Computed values

According to r2SCAN+rVV10, the reaction Si-OH + HCl → Si-Cl + H2O of one molecule with one Si-OH bond in amorphous SiO$_2$ (OH/Si = 1/6, modeled as Si$_{36}$O$_{75}$H$_6$) (at one 1.62 Å bond picked as typical, with the attacked Si bonded to 4 O, and the leaving O to 1 H and 1 Si at an angle of 114° to the bond, with the molecule beside it, before it reacts) (remark: the glass is a bond-switching model) has a distance from the attacked Si to the leaving O of 1.64 Å, a distance from the attacked Si to the molecule's Cl of 3.80 Å, a distance from the molecule's Cl to the transferred H of 1.33 Å and a distance from the leaving O to the transferred H of 1.70 Å. At the ωB97M-V/SMD//B3LYP-D4 with no outer waters level, the [RhCl5(H2O)]²⁻ dianion in the aqueous phase (singlet with an octahedral ligand arrangement) shows a lowest Wiberg bond order from Rh to Cl of 0.44, a highest Wiberg bond order from Rh to Cl of 0.56 and a Wiberg bond order from Rh to water of 0.24. At the HISS level, O$_2$ as a molecular interstitial in an amorphous InGaZnO$_4$ model obtained by cooling at 270 K ps⁻¹ (at a void-edge site hosting molecular O$_2$ (S = 1) at q = 0, neither O coordinated to a metal, E$_F$ = E$_C$, O$_2$ gas reference) (remark: a learned potential made the glass; not checked against measurements, and a related check on crystals missed; without dispersion; one site in one model; includes a lasting rearrangement of the glass) shows a formation energy (charge -1) of -0.35 eV and a formation energy (charge -2) of -1.05 eV. At the ωB97X-D3(BJ) level, gaseous HfF2(NMe2)2⁺ (doublet, cation of: bis(dimethylamido)difluorohafnium) shows a N-Hf-N angle of 95 degrees.